Calculated properties

MACE-MPA-0 (machine-learned potential) gives anhydrite (CaO4S) (+1.6% [100] uniaxial strain) a ΔE vs. the undeformed cell of 0.912 meV atom⁻¹ and a uniaxial stress σ (positive in tension) of 1.338 GPa.